DFT results

## (110) Li2CaI4 surface (space group C2/m), 13.0 Å thick film
LAK results
remark: doubtful: it includes the strain energy of another functional's geometry
surface energy: 0.2 J/m2

## ScGe2Sb3Te8 (space group Cm), sheet, 1L nanosheet
DFT-HSE06 results
remark: doubtful
ionization energy: 4.7 eV